We ran AM05 on FeNaH<sub>3</sub> (P6<sub>3</sub>/mmc, hexagonal) (up-up-down-down antiferromagnetic order) and found that its theoretical energy band gap is 0.00 eV.
We ran HSE06 hybrid DFT on ZnCdLa<sub>2</sub>As<sub>2</sub>O<sub>2</sub> (P-4m2, tetragonal) and found that its theoretical energy band gap is 1.71 eV.